Simulation summary

α-aluminum oxide, S_{O} defect, charge +1, spin 1/2, about C2 symmetry, nucleus: Al with 5 O at 1.77 to 2.09 Å and 1 S at 2.28 Å, 2.28 Å from the atom with the most spin, mean of 2 alike; DD-PBE0 on HSE06 geometries (remark: this charge is never the stable one; the isotropic part lacks core polarization); isotropic ²⁷Al hyperfine coupling a -0.81 MHz; axial ²⁷Al hyperfine coupling b (A∥ = a + 2b) 2.86 MHz
wurtzite AlN (space group P63mc), Ir on Al's site, charge -1, spin 3/2, about C3v symmetry, nucleus: Al with 4 N at 1.89 Å, 5.12 Å from the atom with the most spin; r²SCAN on HSE06 geometries (remark: the isotropic part lacks core polarization); isotropic ²⁷Al hyperfine coupling a 3.34 MHz; axial ²⁷Al hyperfine coupling b (A∥ = a + 2b) 0.38 MHz